Calculations on monoclinic InGa₃As₂N₂ [Pm, no. 6] with DFT (LDA) (remark: doubtful: it includes the strain energy of another functional's geometry) yield an E_mix (ref. InGa₃As₄ and InGa₃N₄, both Pm) of 213.4 meV per atom.